DFT results

gaseous WF5(NEt2), name: (diethylamido)pentafluorotungsten
functional: ωB97X-D3(BJ)
length of the shortest bond between central W and ligand F: 1.857 Å
max. central atom-ligand distance d(W-F): 1.882 Å
internuclear separation R(W–N): 1.906 Å
smallest F–W–F valence angle: 88 degrees
widest F–W–F angle: 178 degrees
min ∠F-W-N: 91 degrees

gaseous Ir(CO)3
functional: PBE0-D3(BJ)
minimum Ir-C distance from the central atom to a ligand: 1.842 Å
longest Ir-C bond length, centre to ligand: 1.917 Å
q_IAO of the central Ir: 0.28 e
QTAIM atomic charge q(Ir) at the central atom: 0.41 e

indium zinc oxide (amorphous, 1 In per 2 Zn), O atom (bonded to 1 In and 3 Zn; 3.45 Å from the defect) at interstitial H (charge -1; as H on metal; nearest metals Zn at 1.7 Å, Zn at 1.7 Å, Zn at 1.8 Å, Zn at 2.8 Å and In at 3.2 Å)
functional: DFT-r2SCAN
remark: such values missed their lab check; a learned potential made the glass; it may ionize in a larger cell; usually not the lowest form at this charge
C_Q(¹⁷O): -2.04 MHz
EFG tensor asymmetry: 0.59

ZrO₂ + 3.12 at.% Sr (cation basis), orthorhombic Pbca, antipolar, with 1.56% of O sites empty to balance the dopant charge, lattice-matched to the polar phase's (111) plane under -2% biaxial strain, own minimum-energy orientation, cation disorder from a single Zr₃₁SrO₆₃ SQS
functional: DFT-PBEsol
remark: not checked against measurements
pseudocubic lattice parameter, shortest axis: 5.002 Å
second-longest pseudocubic lattice parameter: 5.066 Å
largest pseudocubic lattice parameter: 5.221 Å

clean Ge(001)-2×1, reaction C2H2(g) → C2H2* (addition to dangling bonds; one C atom bonds to each site) at neighbouring atoms of two dimers in one row (bare Ge and bare Ge), 2.56 nm² cell
functional: transition-state theory on rev-vdW-DF2//r²SCAN+rVV10
remark: r2SCAN+rVV10 missed its lab check on barriers
decadic logarithm of the rate per available site in 1/s, from the gas phase over the barrier, at 1 Torr and 300 °C: -1.0
decadic logarithm of the rate per available site in 1/s, from the gas phase over the barrier, at 1 Torr and 400 °C: -0.5
decadic logarithm of the rate per available site in 1/s, from the gas phase over the barrier, at 1 Torr and 500 °C: -0.2
log10 of the rate coefficient in s⁻¹ for crossing the barrier out of the adsorbed state at 300 °C: 5.1
log10 of the rate coefficient in s⁻¹ for crossing the barrier out of the adsorbed state at 400 °C: 6.0
log10 of the rate coefficient in s⁻¹ for crossing the barrier out of the adsorbed state at 500 °C: 6.7

HF adsorbed on bare tetragonal SrTiO3(001), TiO2-ended, coverage 0.83 per nm², intact
functional: r²SCAN+rVV10
remark: the real surface's reconstruction is left out; at best metastable, as a reacted form is lower in r2SCAN+rVV10
substrate deformation energy E_def,sub: 0.08 eV
deformation energy of the adsorbate: 0.05 eV
E_int between the deformed adsorbate and surface: -0.68 eV
Ec^nl contribution to E_ads: -0.08 eV
change in zero-point energy upon adsorption: 0.07 eV
highest-frequency harmonic mode of the adsorbate: 3213 cm-1

reaction MoO2(CH3C(O)CHC(CH2)O)(acac)* → MoO2(acac)* + CH3C(O)CHC(CH2)O* on Mo(111), acac: acetylacetonate
functional: r²SCAN+rVV10//rev-vdW-DF2
remark: the same calculation in rev-vdW-DF2 missed its lab check
Ea from the adsorbed reactant: 0.62 eV

the aqueous half-reaction [Cu(N2H4)(H2O)5]²⁺ + e⁻ ⇌ [Cu(N2H4)(H2O)3]⁺ + 2 H2O, ligand, in any protonation state: hydrazine
functional: PBE0-D3(BJ)/SMD//B3LYP-D4 with 12 explicit outer waters
remark: the method's mean absolute error on like measurements is 0.19 V
standard-state reduction potential referenced to SHE: 0.36 V

aqueous conversion of [Ca(C3H2O4)(H2O)7] (square antiprismatic, singlet, ligand bound by 1 carboxyl O) to [Ca(C3H2O4)(H2O)5] (pentagonal bipyramidal, singlet, ligand bound by 2 carboxyl O), balanced by liquid water; ligand, in any protonation state: malonate
functional: r²SCAN-D4/SMD//B3LYP-D4 with no outer waters
remark: not checked against measurements
change in standard Gibbs free energy at 25 °C: -3.0 kJ/mol

amorphous indium gallium zinc oxide with an atomic ratio of In:Ga:Zn = 1:2:1, O atom (neighbours Ga at 1.89 Å (which has 4 O), Ga at 1.92 Å (3 O), Ga at 1.98 Å (5 O); 2.08 Å from the defect) at an O vacancy holding one H (charge -1; as H on metal; the missing O was bonded to 3 Ga; nearest metals Ga at 1.4 Å, Zn at 2.0 Å, Ga at 2.3 Å, Zn at 3.0 Å and Ga at 3.2 Å)
functional: r²SCAN ΔSCF
remark: not checked against measurements; a learned potential made the glass; metals trap two of the electrons, and in HSE06 such forms are almost never as stable as charge +1; without the cell's charged background, about 0.2 eV higher per unit of positive charge
core-electron binding energy shift ΔCEBE of O 1s from the O mean in the defect-free film: 0.31 eV

Al1 As1 (space group F-43m, no. 216), [100] tensile deformation with full transverse and shear relaxation
functional: DFT-r2SCAN
transverse strain perpendicular to the loading direction and to [010] at 15% tensile strain: -3.6 %
transverse strain perpendicular to the loading direction and to [010] at 17.5% tensile strain: -3.9 %
transverse strain perpendicular to the loading direction and to [010] at 20% tensile strain: -4.2 %
transverse strain perpendicular to the loading direction and to [010] at 22.5% tensile strain: -4.4 %
transverse strain perpendicular to the loading direction and to [010] at 25% tensile strain: -4.6 %
transverse strain perpendicular to the loading direction and to [010] at 27.5% tensile strain: -4.7 %

gaseous SiCl(NH2)2, name: diamidochlorosilicon
functional: ωB97X-D3(BJ)
Hirshfeld atomic charge of Si: 0.32 e
Hirshfeld atomic charge of Cl: -0.17 e
Hirshfeld charge per amido ligand: -0.07 e
Hirshfeld ρs(Si): 0.68
Hirshfeld ρs(Cl): 0.11
sum of Hirshfeld atomic spin populations within each NH2 ligand: 0.12